{"compound": "NaCu2NbS4", "space_group": "P-42m", "method": "HSE06", "computed lowest direct bandgap [eV]": 2.90}
{"compound": "zinc blende LiF", "method": "r²SCAN", "net spin moment [μB per atom]": 0.00}